Simulation summary

Crystal & Symmetry & Case & Functional & Result \\
\hline
Ti$_{15}$Ga$_{5}$Sn$_{4}$ & #46 & N interstitial (N$_\text{i}$) & r²SCAN & binding energy of an extra nitrogen atom to the host lattice 2.17 eV; effective volume of one added nitrogen atom 9.3 Å³; net cell magnetic moment change ΔM for one added N atom 3.96 μ_B \\
GaAlTeO$_{6}$ & #102 & - & r²SCAN & net spin moment 0.00 Bohr magnetons per atom \\
Li$_{6}$Ir$_{7}$Te$_{14}$ & #164 & - & r²SCAN+D4 & shear modulus G 39 GPa; Young modulus 95 GPa \\
InGa$_{2}$AlO$_{6}$ & #33 & - & r²SCAN+rVV10 & average volume per atom 10.6 Å^3/atom \\